Calculated properties

compound; symmetry; system; method; ideal tensile strength along ⟨100⟩ [GPa]; tensile strain at maximum stress [%]
cubic Cu2Be intermetallic; No. 227; along: 1 0 0; DFT (r2SCAN); 17.0; 14
cubic Fe4Rh3Ir9 intermetallic; No. 221; along: 1 0 0; DFT (r2SCAN); 39.1; 20